Computed values

Task: estimate the r²SCAN+rVV10 result for BaGe in Cmcm.
Answer: ω_p,max 2.47 eV and plasma frequency anisotropy ω_p,max/ω_p,mid 1.5

Task: estimate the r²SCAN+rVV10 result for Sr3GeN in Cmcm, #63.
Answer: ω_p,max 4.20 eV and plasma frequency anisotropy ω_p,max/ω_p,mid 11.3

Q: What does r²SCAN+rVV10 give for YAg2Hg in Pmmn?
A: The ω_p,max is 4.88 eV and the plasma frequency anisotropy ω_p,max/ω_p,mid is 1.2.

Q: What does r²SCAN+rVV10 give for Ba2GeP in Pnma, #62?
A: The ω_p,max is 2.45 eV and the plasma frequency anisotropy ω_p,max/ω_p,mid is 1.8.

Task: estimate the r²SCAN+rVV10 result for Y8C3I9 in C2/m.
Answer: ω_p,max 2.72 eV and plasma frequency anisotropy ω_p,max/ω_p,mid 7.1

Q: What does r²SCAN+rVV10 give for TiP-type zirconium monoarsenide?
A: The ω_p,max is 3.23 eV and the plasma frequency anisotropy ω_p,max/ω_p,mid is 1.0.

Q: What does r²SCAN+rVV10 give for ordered V5Ge1.5Si1.5 in Fmm2, #42?
A: The ω_p,max is 2.11 eV and the plasma frequency anisotropy ω_p,max/ω_p,mid is 1.2.

Q: What does r²SCAN+rVV10 give for PdNb2Se5 in C2/m, #12?
A: The ω_p,max is 1.14 eV and the plasma frequency anisotropy ω_p,max/ω_p,mid is 1.1.

Q: What does r²SCAN+rVV10 give for Cs2NiP in P-6m2, #187?
A: The ω_p,max is 4.97 eV and the plasma frequency anisotropy ω_p,max/ω_p,mid is 8.3.

Task: estimate the r²SCAN+rVV10 result for La2SiCl2 in C2/m, #12.
Answer: ω_p,max 3.36 eV and plasma frequency anisotropy ω_p,max/ω_p,mid 4.1